1T-PtS2 in P-3m1, Hf substituting for Pt, 1 in 9 / r2SCAN+rVV10 / a-axis lattice constant 3.531 angstrom / c-axis lattice parameter 5.436 angstrom / average distance from the dopant site to its 6 nearest neighbors 2.542 angstrom / per-atom volume change ΔV/V_0 4.743 %
InGa4AlSb6 in P2, tin on the antimony site (next to 1 Al, 2 Ga and 1 In), 1 in 24 / r2SCAN meta-GGA / a-axis lattice constant 6.198 angstrom / lattice parameter b 6.202 angstrom / c-axis lattice parameter 9.838 angstrom / average distance from the dopant site to its 4 nearest neighbors 2.660 angstrom / per-atom volume change ΔV/V_0 -0.014 %
ScVB4, thin (11-20)-oriented layer, about 8 Å thick / GGA-PBEsol / a-axis lattice constant 5.232 angstrom / lattice parameter b 6.540 angstrom / ⟨d_NN⟩ 1.939 angstrom / distance between the outermost atomic planes 6.387 angstrom
Pt4AuZn10 in C2/m / r2SCAN meta-GGA / a-axis lattice constant 7.277 angstrom / lattice parameter b 4.202 angstrom / c-axis lattice parameter 17.19 angstrom